Simulation summary

* AgP3O8 in C2/m, (110) surface, 12.3 Å film: HSE surface formation energy 1.32 J/m2
* Sr₂MgZn in #160, (112̄0)-oriented surface, thickness t = 7.1 Å: v2-sregTM DOS within ~0.2 eV of EF 0.964 states/eV per atom